First-principles data

| Crystal | Space group | System | Method | Remark | Result |
|---|---|---|---|---|---|
| hexagonal InZrPt2 | #194 | - | r²SCAN | - | compression modulus 177 GPa |
| rhombohedral InAg3Pt4 | #166 | - | r²SCAN | - | cell volume per atom 16.4 Å^3/atom |
| Cu6GaGe | Pmm2 | (100) surface | r²SCAN | - | surface energy 1.20 J m-2 |
| B20 GaPt | - | - | r²SCAN | - | total magnetic moment per atom 0.00 μ_B/atom |
| hexagonal Pb2Hg2Ti11B16 | #187 | - | r²SCAN | - | ρ_calc 7.13 g/cm³; formation energy ΔEcp relative to the most competing phases 38 meV atom⁻¹; E_coh 5.92 eV/atom; total density of states (TDOS) at EF 0.27 per eV per atom |
| trigonal AuV3B5 | #164 | - | r²SCAN | - | ρ_calc 8.08 g/cm³; formation energy ΔEcp relative to the most competing phases 59 meV atom⁻¹; E_coh 6.02 eV/atom; total density of states (TDOS) at EF 0.47 per eV per atom |
| YWC2 | Pnma | (001) surface | r²SCAN | - | surface energy 1.84 J m-2 |
| monoclinic Ga3AsS3 | #7 | carriers: holes | HSE06 with spin-orbit coupling where it matters, at 300 K | - | HSE06 hole DOS mass 1.42 m_e |
| Zn4O(BO3)2 | F4132 | - | r²SCAN | - | elastic shear modulus 30 GPa; E 83 GPa |
| monoclinic W4NiMgN8 | #10 | - | r²SCAN | - | ρ_calc 10.34 g/cm³; formation energy ΔEcp relative to the most competing phases 189 meV atom⁻¹; E_coh 5.89 eV/atom; total density of states (TDOS) at EF 0.36 per eV per atom |
| alpha-BiMn | - | (11-23) face | r²SCAN | - | work function φ 4.21 eV |
| tetragonal ZrGeTe | #129 | no spin | r²SCAN+rVV10 | - | ΔHf -0.92 eV/atom |
| hexagonal IrMn3 | #194 | (0001) face | r²SCAN | - | work function φ 4.56 eV |
| rhombohedral Zr6AlLiI12 | #148 | - | r²SCAN+rVV10 | - | cell volume per atom 32.2 Å^3/atom |
| Ti7Pd11In2 | Imm2 | - | r²SCAN | the magnetic order is undecided | total magnetic moment per atom 0.08 μ_B/atom |
| cubic Pt4KGe12 | #204 | (100) face | r²SCAN | - | work function φ 4.37 eV |